Simulation summary

## tetragonal CaCsP in P4/nmm, under an applied pressure of 8 GPa
DFT (r2SCAN) results
static dielectric constant: 9.3